crystal & symmetry & system & theory & calculated band gap [eV] \\
\hline
PbCdTe$_2$ & C2/m & (001) plane strained biaxially by -1.5%, remaining dimensions unchanged & HSE06 & 0.3 \\
YScGaN3 & P3m1 & - & PBE & 0.9 \\
In$_3$Al$_3$PAs$_5$ & Cm & - & HSE06@PBE & 1.5 \\
CrTi2HfN4 & Pmmm & - & PBE & 0.0 \\